NiTi2B2H [Cmmm] by DFT (PBE) -> magnetic moment per atom 0.00 Bohr magnetons per atom
Th7P8 [Fm-3m] by DFT (r2SCAN) -> magnetic moment per atom 0.00 Bohr magnetons per atom
MoHf2Li10N8 [P2_1/m] by hybrid DFT (HSE06) -> magnetic moment per atom 0.00 Bohr magnetons per atom
Ti2Ga5NaO12 [Pbam] by DFT (r2SCAN) -> magnetic moment per atom 0.00 Bohr magnetons per atom